DFT results

## tetragonal BaHoFe$_2$O$_5$ (#123)
r2SCAN results
formation energy: -2.57 eV per atom

## RbHTe (R3m)
r2SCAN+rVV10 results
calculated band gap: 2.95 eV

## monoclinic LiPb$_2$InS$_4$ (#12)
HSE06 results
calculated band gap: 1.34 eV

## orthorhombic K$_2$Li(SCN)$_3$ (#33)
r2SCAN results
formation energy: -0.52 eV per atom

## rhombohedral Sr$_2$BiInO$_6$ (#148)
rev-vdW-DF2 results
density: 6.82 g/cm³
energy above competing phases: 20 meV/atom

## Rb2K7(BH4)2 (I-4m2)
phonons alone in r2SCAN, at 300 K results
mean free path of electrons at 300 K in r2SCAN: 36.2 nm

## tetragonal SrZnO$_2$ (#123)
r2SCAN results
formation energy: -2.16 eV per atom

## tetragonal Cu$_3$GaTe$_2$I$_2$ (#115)
HSE06 results
calculated band gap: 1.30 eV

## TcIr3PtBe3 (I4/mmm)
r2SCAN results
depth of absorption at 30.4 nm by TDDFT: 16.5 nm
depth of absorption at 58.4 nm by TDDFT: 4.9 nm
reflectance at 30.4 nm by TDDFT: 1.33 %
reflectance at 58.4 nm by TDDFT: 31.6 %

## rhombohedral Pb$_2$SbTe (#166)
r2SCAN results
width of the hyperbolic range of photon energy: 0.00 eV
chroma C*: 5
lightness L*: 87
redness a*: -3
yellowness b*: -4
least plasma energy over polarisations: 5.40 eV

## monoclinic BiAsO$_4$ (#11)
r2SCAN+D4 results
density: 6.62 g/cm³
energy above competing phases: 22 meV/atom
expt.: BiAsO4 (rooseveltite, P21/c): density = 7.01 g/cm³

## tetragonal Na$_2$AgBi (#123)
r2SCAN+rVV10 results
least plasma energy over polarisations: 3.48 eV
share of sunlight that a flat surface absorbs: 26 %
plasmonic quality −ε1/ε2 at 633 nm: 0.88
reflectance at 633 nm: 72 %
transmittance of daylight through a film 10 nm thick: 34 %
contrast of the reflectance between polarisations at 633 nm: 43 points

## rhombohedral Lu$_2$CBr$_2$ (#166)
HSE06 results
calculated band gap: 1.62 eV

## NaBaCoH6 (P63mc)
HSE06 results
calculated least direct gap: 4.43 eV

## ThB6 (Pm-3m)
PBEsol, Reuss's bound at 300 K results
Reuss bulk modulus at 300 K by PBEsol: 195.9 GPa

## TaNbS (P4/nmm)
r2SCAN+rVV10 results
calculated band gap: 0.00 eV